{"compound": "reduced-density amorphous InGaZnO4 (ρ = 5.24 g cm⁻³)", "system": "O atom (bonded to 1 In, 1 Ga and 2 Zn; 2.56 Å from the defect) at an O vacancy (charge +2; the missing O was bonded to 2 Ga and 2 Zn; nearest metals Zn at 1.8 Å, Zn at 2.5 Å, Ga at 2.5 Å, Ga at 2.6 Å and Zn at 3.5 Å)", "method": "HSE06 on r2SCAN geometries", "remark": "such values missed their lab check; a learned potential made the glass; includes a lasting rearrangement of the glass", "¹⁷O quadrupolar coupling constant C_Q [MHz]": 3.41}